Crystal; System; Theory; Remark; NQCC C_Q for ¹⁷O [MHz]; Quadrupole asymmetry parameter η
amorphous InGaZnO4 of low density (5.53 g/cm³); "O atom (bonded to 3 In and 1 Zn; 2.96 Å from the defect) at an O vacancy holding one H (charge +1; as H on metal; the missing O was bonded to 3 In and 1 Ga; nearest metals Ga at 1.9 Å, In at 2.3 Å, In at 2.4 Å, In at 2.5 Å and In at 3.0 Å)"; r2SCAN; "such values missed their lab check; a learned potential made the glass; the sign means little, as η is near 1"; -1.77; 0.97